First-principles data

* Ca2MgMnSe4 (P2/m): r²SCAN bulk modulus 60 GPa